- Ti2Pt2SnSi (P-4m2): DFT (PBEsol) elastic stiffness coefficient c13 132.0 GPa, elastic stiffness coefficient c33 232.3 GPa, elastic stiffness coefficient c44 81.61 GPa, Poisson's ratio (Voigt–Reuss–Hill average) 0.320, polycrystalline longitudinal elastic wave velocity vl 5.122 km s⁻¹, polycrystalline shear wave velocity 2.636 km s⁻¹
- SiSeO (I2_12_12_1, No. 24): r2SCAN meta-GGA (remark: doubtful: the cell and its end members may not have kept one structure) excess enthalpy over a mechanical mixture of I-42d SiO2 and I-42d SiSe2 146.4 meV per atom